| Formula | Case | Method | Remark | Result |
|---|---|---|---|---|
| an As vacancy near the interface of pseudomorphic In0.5Al0.5As on In0.5Ga0.5As(001) | 9.5 Å into the In0.5Ga0.5As from interface 2, at a site bonded to 2 Ga + 2 In, Fermi level at the VBM of In0.5Ga0.5As, against grey As | HSE | one site in one model; the defect moves or rebonds away from this site; not converged with the cell's size; not checked against measurements | formation energy (charge -3) 5.67 eV |
| substitutional H on an O site in amorphous indium tungsten oxide (In/W = 5/1) | site average, E_F at the conduction-band edge, referenced to ½O2 and ½H2 | DD-PBE0 | a learned potential made the glass; not checked against measurements; single trapped electrons weren't searched, and may be lower in hybrids; some of its traps are shallow in r2SCAN, and may ionise in a larger cell | formation energy (charge -1) 3.71 eV |
| fluorine substituting for oxygen in amorphous In2O3 | O site whose first shell was In at 2.12, 2.15, 2.17 and 2.47 Å, electron chemical potential at the CBM, atomic chemical potentials set by ½F2 and ½O2 | HSE06 (relaxed in HSE06) | a learned potential made the glass; not checked against measurements; one site in one model; includes a lasting rearrangement of the glass | formation energy (charge +1) -1.77 eV |
| CH3O on O/Ru(10-15) at an O precoverage of 8.9 atoms/nm² | periodic surface cell of 1.35 square nanometres | r2SCAN+rVV10//rev-vdW-DF2 | the same calculation in rev-vdW-DF2 missed its lab check on clean surfaces; the layer rearranges into a higher form than its reference, and a lower one may exist; the search may have missed a lower arrangement of the layer | formation energy (against CH4(g), H2O(g) and H2(g)) 0.54 eV; change in adsorption energy from the clean surface (positive if weaker) 0.59 eV |
| CHC on O/Rh(211) at an O precoverage of 19.7 atoms/nm² | periodic surface cell of 1.07 square nanometres | optB88-vdW//rev-vdW-DF2 | the same calculation in rev-vdW-DF2 missed its lab check on clean surfaces; the surface itself rearranges; the layer rearranges into a higher form than its reference, and a lower one may exist; an adsorbed state may be short-lived; may include a further rebuilding of the surface | formation energy (against CH4(g) and H2(g)) 3.55 eV; change in adsorption energy from the clean surface (positive if weaker) 1.94 eV |
| interstitial O near the interface of SiO2 on the polar faces of GaN | 0.2 Å into the GaN from interface 1, the Ga face, (0001), of GaN against SiO2, bonded to 4 Ga at charge +2, bonded to 3 Ga at charge -2, Fermi level at the VBM of GaN, against O2 molecules | r²SCAN | one site in one model; includes a wider rearrangement of the stack; the defect moves or rebonds away from this site; its depth differs with its charge; not checked against measurements | formation energy (charge +2) -1.21 eV; formation energy (charge +1) -0.76 eV |
| Zr(CH3)I3 adsorbed on Al-terminated D023-ZrAl3(110) | - | RPBE//rev-vdW-DF2 | the same calculation in rev-vdW-DF2 missed its lab check | formation energy (against Zr(s), CH4(g), HI(g) and H2(g)) -4.33 eV |
| dmap adsorbed on Al/Ni-terminated NiAl(110) precovered with 5.3 Al(CH3) per nm² | 0.94 nm² cell, dmap: 1-dimethylamino-2-propoxide | RPBE//rev-vdW-DF2 | the same calculation in rev-vdW-DF2 missed its lab check on clean surfaces; an adsorbed state may be short-lived | formation energy (against CH4(g), H2O(g), NH3(g) and H2(g)) 6.92 eV; change in adsorption energy from the clean surface (positive if weaker) 1.37 eV |
| interstitial H near the interface of pseudomorphic In0.5Ga0.5P on GaAs(001) | 4.2 Å into the GaAs from interface 1, bonded to 1 As + 1 Ga at charge +1, bonded to 1 Ga at charge -1, Fermi level at the VBM of GaAs, against H2 molecules | HISS | one site in one model; not checked against measurements | formation energy (charge +1) 0.64 eV; formation energy (charge 0) 2.05 eV |
| H interstitial adjacent to the Ga-terminated GaAs(001)/HfO2 interface | 2.5 Å into the GaAs from interface 2, the lower cation-terminated (001) face of GaAs against HfO2, bonded to 1 As at charge +1, bonded to 1 Ga at charge -1, Fermi level at the VBM of GaAs, against H2 molecules | r²SCAN | one site in one model; not checked against measurements | formation energy (charge +1) 0.77 eV; formation energy (charge 0) 1.65 eV; formation energy (charge -1) 1.75 eV |
| RuH adsorbed on the Al/Ru-terminated RuAl(110) surface | - | r2SCAN+rVV10//rev-vdW-DF2 | the same calculation in rev-vdW-DF2 missed its lab check; the slab's lower magnetic state isn't used | formation energy (against Ru(s) and H2(g)) 1.18 eV |
| H atom on Ni-terminated δ-Ni2Si(100) with axes b < a < c and a precoverage of 1.9 Cl atoms nm⁻² | periodic surface cell of 1.05 square nanometres | optB88-vdW//rev-vdW-DF2 | the same calculation in rev-vdW-DF2 missed its lab check on clean surfaces | formation energy (against H2(g)) -0.14 eV; change in adsorption energy from the clean surface (positive if weaker) 0.08 eV |
| N on Si's site near the interface of pseudomorphic Si0.75Ge0.25 on Si(001) | 3.1 Å into the Si0.75Ge0.25 from interface 1, at a site bonded to 4 Si, Fermi level at the VBM of Si0.75Ge0.25, against N2 molecules and Si | HISS | one site in one model; not checked against measurements | formation energy (charge +1) 1.59 eV; formation energy (charge 0) 1.71 eV; formation energy (charge -1) 2.60 eV |
| ZrF on the Si-terminated ZrSi2(021) surface (axes c < a < b) | - | optB88-vdW//rev-vdW-DF2 | the same calculation in rev-vdW-DF2 missed its lab check | formation energy (against Zr(s), HF(g) and H2(g)) -2.83 eV |
| Ru(CO) adsorbed on Ru/Si-terminated CsCl-type RuSi(110) precovered with 8.2 SiCl per nm² | periodic surface cell of 0.97 square nanometres | r2SCAN+rVV10//rev-vdW-DF2 | the same calculation in rev-vdW-DF2 missed its lab check on clean surfaces; the layer rearranges into a higher form than its reference, and a lower one may exist; the layer has a lower arrangement that the search missed; the search may have missed a lower arrangement of the layer; the layer is metastable | formation energy (against Ru(s), CH4(g), H2O(g) and H2(g)) -0.77 eV; change in adsorption energy from the clean surface (positive if weaker) -3.49 eV |
| one added water molecule (whole or as two hydroxyls) in amorphous In-Ga oxide (In:Ga = 1:5) | at a site beside a void where it rests at charge 0 as two hydroxyls, with O bonded to Ga at 1.92 Å, In at 2.15 Å, and O bonded to Ga at 1.95 Å, In at 2.18 Å, Fermi level at the conduction band minimum, against water vapour | HSE06 (relaxed in HSE06) | a learned potential made the glass; not checked against measurements, and a related check on crystals missed; without dispersion; one site in one model; includes a lasting rearrangement of the glass | formation energy (charge 0) -0.63 eV |